Computed values

According to r²SCAN+rVV10 with HSE06 band edges, monolayer ZrSeS stacked on monolayer HfS2 has a conduction-band edge of ZrSeS above that of HfS2 of -0.004 eV.